Computed values

We ran HSEsol on a (100) slab of CsPb2Cl5 in Immm (6.5 Å thick film) and found that its calculated minimum direct band gap is 4.064 eV.
When VMo3Ga2C2 in P3m1 is calculated with r²SCAN+D3(BJ)+SOC, the density of states within about 0.4 eV of the Fermi energy is 0.567 states/eV per atom.
When a (001) slab of YPd4Sb2 in P42/mnm (10.8 Å thick film) is calculated with GGA-PBEsol, the E_surf is 1.33 J/m2.
We ran r²SCAN+SOC on a (11-20) film of Y2C (about 7 Å thick) and found that its E_vac − E_F is 2.78 eV.
We ran SCAN+rVV10 on BaMg2PtAu in Fmm2 and found that its density of states within about 0.4 eV of the Fermi energy is 0.400 states/eV per atom.
When the (100) surface of MgCu5 in C2/m (7.8 Å film) is calculated with HSE06 (remark: doubtful: it includes the strain energy of another functional's geometry), the E_surf is 1.52 J/m2.
We ran HSE06 on the S(O) defect (site 3 of 4) in K6CuSi2O8 in P-1 (6.25% S doping) and found that its calculated largest gap near E_F is 2.922 eV, its calculated HOMO-LUMO gap is 2.922 eV, its net magnetic moment of the simulation cell (spin only) is 2 μB and its largest atomic spin magnetic moment is 0.679 μB.
When a (100) slab of CoCu2Al4 in C2/m (12.5 Å thick film) is calculated with HISS, the calculated band gap is 0.00 eV.
We ran r²SCAN on a (010) slab of monoclinic lanthanum cobalt manganite (5.4 Å thick film) and found that its electron affinity is 4.83 eV.
We ran r²SCAN on Pt substituting for Pd (site 2 of 2) in Zr8RhPd3 in P4/mmm (1 in 12) and found that its density of states within about 0.4 eV of the Fermi energy is 0.704 states/eV per atom.
We ran HSE06 on the (110) surface of Ca2Mg3La in P4/mmm (11.0 Å film) (remark: doubtful: it includes the strain energy of another functional's geometry) and found that its E_surf is 0.65 J/m2.
We ran r²SCAN on the neutral Va(La) defect (3-fold site) in La8SiSb5 in I-4 (28-atom cell, chemical potentials of the pure elements) and found that its formation enthalpy is 1.95 eV.